Q: What does r2SCAN+rVV10 give for Hf3TiS3Se5 in Pm (remark: doubtful)?
A: The electron effective mass m* is 0.57 m_0.

Task: estimate the DFT-PBEsol result for CaH2PbO2Br2 in Cm.
Answer: speed of sound (shear waves, polycrystal) 1.580 km/s and ΘD (elastic) 202.2 K

Task: estimate the DFT-HSE06 result for the (100) TaNb4Ge3 surface in I4/mcm (10.1-Å-thick slab) (remark: doubtful: it includes the strain energy of another functional's geometry).
Answer: surface energy per unit area 2.6 J m-2

Q: What does DFT-HSE06 give for the (11-20) CaBi2O6 surface in P-31m (5.5-Å-thick slab)?
A: The calculated lowest direct bandgap is 2.472 eV.

Task: estimate the WC result for Mg3Cd2BeS3Te3 in Cm.
Answer: mixing energy relative to Cd5BeS3Te3 and Mg5BeS3Te3 in the Cm structure 29.34 meV per atom

Task: estimate the DFT-HSE06 result for a neutral Ti-on-Bi antisite in Ti7Bi in I4/mmm (32-atom cell, Bi-rich) (remark: doubtful: it includes the strain energy of another functional's geometry).
Answer: E_form 1.3 eV

Task: estimate the rSCAN result for Ir2RhPt12 in I4/m.
Answer: density of states within about 0.4 eV of the Fermi energy 1.433 states/eV per atom

Q: What does r2SCAN+D3(BJ)-ATM give for Ga substituting for Sn (site 2 of 2) in SnTaO3 in C2 (substituted fraction x = 1/6) (remark: doubtful: the moment doesn't fit the electron count, so bands are partly filled on this k-mesh)?
A: The net spin magnetisation per cell is 0.778 Bohr magnetons and the largest local magnetic moment (spin contribution) is 0.034 Bohr magnetons.